CaLaPdGe2 (C2/m) / DFT (r2SCAN) / shear modulus of elasticity 34.5 GPa / elastic modulus 88.6 GPa / Poisson ratio 0.29 / mass per unit volume 6.04 g/cm³ / bulk modulus −V(∂P/∂V) 66.9 GPa / elastic anisotropy index Aᵁ 0.52
monoclinic GeSi$_2$As$_3$ (C2/m, No. 12) / r2SCAN+rVV10 / shear modulus of elasticity 23.3 GPa / elastic modulus 56.6 GPa / Poisson ratio 0.21 / mass per unit volume 4.22 g/cm³ / bulk modulus −V(∂P/∂V) 22.1 GPa / elastic anisotropy index Aᵁ 4.5